Calculated properties

Within GGA-PBEsol, a CsAu2F7(001) slab (No. 15) (slab thickness = 6.3 Å) is found to have an ionization energy of 7.75 eV.

a SnGe2(110) slab (No. 74) (6.0-Å-thick slab passivated with hydrogen) was studied in HSE06, where its ionization energy equals 5.42 eV.

a MgCd3S3Se(11-20) slab (No. 156) (slab thickness = 6.2 Å) was studied in GGA-PBEsol, where its ionization energy equals 6.02 eV.

Within SG4, a Cs2LiSb(010) slab (No. 63) (slab thickness = 13.1 Å) is found to have an ionization energy of 2.29 eV.